Sr3Sc2Bi4 (space group C2/m) by r2SCAN+SOC (remark: The undoped crystal's own electrons and holes change the coefficient by 10 μV/K or more up to 10¹⁸ per cm³ at 300 K, up to 10²⁰ at 600 K and up to 10²⁰ at 900 K, and the second set's often at heavier doping and lower temperature too. Those values hang on the gap, and on giving electrons and holes the same relaxation time. r2SCAN usually makes a gap too narrow. HSE06 gives these bands a gap of 0.49 eV) → intrinsic carrier concentration at 300 K 8.9e+17 per cm³, intrinsic carrier concentration at 600 K 2.9e+19 per cm³, intrinsic carrier concentration at 900 K 1.2e+20 per cm³
Al2InSb3 (space group Cc) by r2SCAN+SOC (remark: The undoped crystal's own electrons and holes change the coefficient by 10 μV/K or more up to 10¹⁸ per cm³ at 900 K, and the second set's often at heavier doping and lower temperature too. Those values hang on the gap, and on giving electrons and holes the same relaxation time. r2SCAN usually makes a gap too narrow. HSE06 gives these bands a gap of 1.39 eV) → intrinsic carrier concentration at 600 K 7.8e+14 per cm³, intrinsic carrier concentration at 900 K 6.9e+16 per cm³
Ag2HgSe4Si (space group I-42m) by r2SCAN+SOC (remark: The undoped crystal's own electrons and holes change the coefficient by 10 μV/K or more up to 10¹⁹ per cm³ at 600 K and up to 10²⁰ at 900 K, and the second set's often at heavier doping and lower temperature too. Those values, of which some even have their sign reversed, hang on the gap, and on giving electrons and holes the same relaxation time. r2SCAN usually makes a gap too narrow. HSE06 gives these bands a gap of 0.94 eV) → intrinsic carrier concentration at 300 K 9.9e+15 per cm³, intrinsic carrier concentration at 600 K 8e+17 per cm³, intrinsic carrier concentration at 900 K 4.7e+18 per cm³
PbS (space group Cmcm) by HSE06+SOC → intrinsic carrier concentration at 600 K 1.4e+14 per cm³, intrinsic carrier concentration at 900 K 2.5e+16 per cm³
CrGa4 (space group Im-3m) by HSE06+SOC → intrinsic carrier concentration at 300 K 1.3e+20 per cm³, intrinsic carrier concentration at 600 K 1.6e+20 per cm³, intrinsic carrier concentration at 900 K 2e+20 per cm³
AuGeTb (space group P63mc) by r2SCAN+SOC (remark: The undoped crystal's own electrons and holes change the coefficient by 10 μV/K or more up to 10²⁰ per cm³ at 300 K, up to 10²⁰ at 600 K and up to 10²⁰ at 900 K, and the second set's often at heavier doping and lower temperature too. Those values, of which some even have their sign reversed, hang on the overlap, and on giving electrons and holes the same relaxation time. r2SCAN can close a real gap. In the DFT code and without spin-orbit coupling, HSE06 gives these bands no gap) → intrinsic carrier concentration at 300 K 1.8e+20 per cm³, intrinsic carrier concentration at 600 K 2.4e+20 per cm³, intrinsic carrier concentration at 900 K 3.3e+20 per cm³
ZnSnP2 (space group P-4m2) by r2SCAN+SOC (remark: The undoped crystal's own electrons and holes change the coefficient by 10 μV/K or more up to 10¹⁸ per cm³ at 900 K, and the second set's often at heavier doping and lower temperature too. Those values hang on the gap, and on giving electrons and holes the same relaxation time. r2SCAN usually makes a gap too narrow. HSE06 gives these bands a gap of 1.27 eV) → intrinsic carrier concentration at 600 K 8.3e+15 per cm³, intrinsic carrier concentration at 900 K 2.8e+17 per cm³
AlSe2Tl (space group I4/mcm) by r2SCAN+SOC (remark: The undoped crystal's own electrons and holes change the coefficient by 10 μV/K or more up to 10¹⁸ per cm³ at 600 K and up to 10¹⁹ at 900 K, and the second set's often at heavier doping and lower temperature too. Those values hang on the gap, and on giving electrons and holes the same relaxation time. r2SCAN usually makes a gap too narrow. HSE06 gives these bands a gap of 0.79 eV) → intrinsic carrier concentration at 600 K 8.3e+16 per cm³, intrinsic carrier concentration at 900 K 1.2e+18 per cm³
Ca2HfN4Zr (space group P2/m) by HSE06+SOC → intrinsic carrier concentration at 900 K 1.2e+16 per cm³
AgInTe2 (space group Pna21) by HSE06+SOC → intrinsic carrier concentration at 600 K 2.3e+15 per cm³, intrinsic carrier concentration at 900 K 7.6e+16 per cm³
GeSi7 (space group P-43m) by HSE06+SOC → intrinsic carrier concentration at 600 K 4e+15 per cm³, intrinsic carrier concentration at 900 K 1.9e+17 per cm³
O11Sn4Sr4 (space group P1) by r2SCAN+SOC → intrinsic carrier concentration at 900 K 2e+16 per cm³
Bi3AsS3 (space group P21/m) by r2SCAN+SOC (remark: The undoped crystal's own electrons and holes change the coefficient by 10 μV/K or more up to 10¹⁹ per cm³ at 300 K, up to 10²⁰ at 600 K and up to 10²⁰ at 900 K, and the second set's often at heavier doping and lower temperature too. Those values hang on the gap, and on giving electrons and holes the same relaxation time. r2SCAN usually makes a gap too narrow. HSE06 gives these bands a gap of 0.05 eV) → intrinsic carrier concentration at 300 K 2.1e+18 per cm³, intrinsic carrier concentration at 600 K 1.3e+19 per cm³, intrinsic carrier concentration at 900 K 3.9e+19 per cm³
Ag2GeSe2S (space group Cmc21) by r2SCAN+SOC (remark: The undoped crystal's own electrons and holes change the coefficient by 10 μV/K or more up to 10¹⁸ per cm³ at 600 K and up to 10¹⁹ at 900 K, and the second set's often at heavier doping and lower temperature too. Those values, of which some even have their sign reversed, hang on the gap, and on giving electrons and holes the same relaxation time. r2SCAN usually makes a gap too narrow. HSE06 gives these bands a gap of 1.05 eV) → intrinsic carrier concentration at 300 K 6.1e+14 per cm³, intrinsic carrier concentration at 600 K 1.9e+17 per cm³, intrinsic carrier concentration at 900 K 1.9e+18 per cm³
Sr3GeO (space group Pnma) by r2SCAN+SOC (remark: The undoped crystal's own electrons and holes change the coefficient by 10 μV/K or more up to 10¹⁸ per cm³ at 600 K and up to 10¹⁹ at 900 K, and the second set's often at heavier doping and lower temperature too. Those values hang on the gap, and on giving electrons and holes the same relaxation time. r2SCAN usually makes a gap too narrow. HSE06 gives these bands a gap of 0.70 eV) → intrinsic carrier concentration at 300 K 1.7e+14 per cm³, intrinsic carrier concentration at 600 K 1.2e+17 per cm³, intrinsic carrier concentration at 900 K 1.7e+18 per cm³
CdSSeZn (space group R3m) by HSE06+SOC → intrinsic carrier concentration at 900 K 2.1e+15 per cm³
HfZr2N4 (space group Cmcm) by r2SCAN+SOC (remark: The undoped crystal's own electrons and holes change the coefficient by 10 μV/K or more up to 10¹⁸ per cm³ at 300 K, up to 10¹⁹ at 600 K and up to 10²⁰ at 900 K, and the second set's often at heavier doping and lower temperature too. Those values, of which some even have their sign reversed, hang on the gap, and on giving electrons and holes the same relaxation time. r2SCAN usually makes a gap too narrow. HSE06 gives these bands a gap of 0.71 eV) → intrinsic carrier concentration at 300 K 1.3e+17 per cm³, intrinsic carrier concentration at 600 K 5.3e+18 per cm³, intrinsic carrier concentration at 900 K 2.4e+19 per cm³
S4Te3Y4 (space group C2/m) by r2SCAN+SOC → intrinsic carrier concentration at 900 K 1.6e+16 per cm³
ScSe3Si (space group R-3) by r2SCAN+SOC (remark: The undoped crystal's own electrons and holes change the coefficient by 10 μV/K or more up to 10¹⁸ per cm³ at 900 K, and the second set's often at heavier doping and lower temperature too. Those values hang on the gap, and on giving electrons and holes the same relaxation time. r2SCAN usually makes a gap too narrow. HSE06 gives these bands a gap of 2.02 eV) → intrinsic carrier concentration at 900 K 9e+16 per cm³
Al2Ca3Si2 (space group Immm) by r2SCAN+SOC (remark: The undoped crystal's own electrons and holes change the coefficient by 10 μV/K or more up to 10²¹ per cm³ at 300 K, up to 10²¹ at 600 K and up to 10²¹ at 900 K, and the second set's often at heavier doping and lower temperature too. Those values, of which some even have their sign reversed, hang on the overlap, and on giving electrons and holes the same relaxation time. r2SCAN can close a real gap. HSE06 gives these bands no gap) → intrinsic carrier concentration at 300 K 3e+21 per cm³, intrinsic carrier concentration at 600 K 3e+21 per cm³, intrinsic carrier concentration at 900 K 3e+21 per cm³
Au2S3Sn (space group Cmc21) by r2SCAN+SOC → intrinsic carrier concentration at 900 K 3.7e+16 per cm³
As3In5Se3 (space group Pmm2) by HSE06+SOC → intrinsic carrier concentration at 600 K 4.3e+15 per cm³, intrinsic carrier concentration at 900 K 1.3e+17 per cm³
Ba3In2P4 (space group C2/c) by HSE06+SOC → intrinsic carrier concentration at 900 K 1.5e+15 per cm³
B2Ir2Sr (space group Fddd) by r2SCAN+SOC (remark: The undoped crystal's own electrons and holes change the coefficient by 10 μV/K or more up to 10²¹ per cm³ at 300 K, up to 10²¹ at 600 K and up to 10²¹ at 900 K, and the second set's often at heavier doping and lower temperature too. Those values hang on the overlap, and on giving electrons and holes the same relaxation time. r2SCAN can close a real gap. HSE06 gives these bands no gap) → intrinsic carrier concentration at 300 K 8.9e+20 per cm³, intrinsic carrier concentration at 600 K 9.4e+20 per cm³, intrinsic carrier concentration at 900 K 1e+21 per cm³